Compound & Symmetry & System & Functional & Remark & Result & measured \\
\hline
Ca3WO6 & C2/m & -1.5% uniaxial strain along [100] & AK13 & - & mean electronic relative permittivity 3.824; long-wavelength refractive index (mean over directions) 1.955 & - \\
β-Ga2O3 & C2/m & at 10 GPa & r²SCAN & - & longest distance from Ga to its first shell of neighbours 2.037 Å; change in volume -5.016 % & - \\
AlB$_{2}$ & P6/mmm, no. 191 & - & r²SCAN & - & formation energy -0.05 eV/atom & formation enthalpy = -16 kcal/mol (298 K) \\
Au2SnGeTe4 & Fmm2 & on the lattice of Ag2SnGeTe4 & r²SCAN+D3(BJ) & - & density of states within about 0.2 eV of the Fermi level 0.091 states/eV per atom & - \\
B$_{2}$AsP & Cm, no. 8 & - & PBEsol & - & mean electronic relative permittivity 9.550; long-wavelength refractive index (mean over directions) 3.090 & - \\
wurtzite CdSe & P6$_{3}$mc, no. 186 & +1.6% equibiaxial strain in (11$\bar{2}$0), other strain components zero & r²SCAN & - & mean distance to the nearest neighbour 2.683 Å; shortest distance from Cd to its first shell of neighbours 2.683 Å; longest distance from Cd to its first shell of neighbours 2.695 Å & - \\
Mg2Hg2S3Se & R3m & - & PET-OMat-S (machine-learned potential) & - & bulk modulus 49 GPa & - \\
β-Sn & - & biaxially strained by +1% in the (110) plane & GFN1-xTB (tight binding) & without LO-TO splitting & highest zone-center phonon frequency 205 cm-1 & Sn (β-Sn, I41/amd): highest zone-centre phonon = 126.6 cm⁻¹ (Γ5 mode, zero-pressure value of fit to pressure data, Raman spectroscopy) \\